We ran r²SCAN on monoclinic Ba3RhAu (No. 11) and found that its V_zz(Rh) is 3.73 ×10²¹ V/m² and its EFG asymmetry (Rh) is 0.94.
We ran r²SCAN on BaYPt2 (P4/mmm) and found that its Ba 5p electron count per atom (filled states) is 5.9, its mean energy of the filled barium 5p states measured from the Fermi level is -13.94 eV, its Y 4d electron count per atom (filled states) is 2.0, its mean energy of the filled yttrium 4d states measured from the Fermi level is -3.25 eV, its Pt 5d electron count per atom (filled states) is 9.2 and its mean energy of the filled platinum 5d states measured from the Fermi level is -3.05 eV.